* ordered Ge0.6875Si0.3125 (R3m), point defect Al_Ge (site 8 of 11), 9.09% Al substitution: r2SCAN lattice constant a 3.954 Å, lattice constant c 78.25 Å, mean distance from the doped site to its 4 nearest neighbours 2.475 Å, change in volume per atom 0.992 %
* CaYCu2Ge2 (P-3m1): r2SCAN formation energy -0.65 eV per atom
* SrAu2AgGe (100) surface (Imm2), 8.8 Å thick layer: r²SCAN+D3(BJ)-ATM work function 3.71 eV
* SnBiSbTe4, Pb substituting for Bi in a sheet, 1 in 4: rVV10 work function 5.21 eV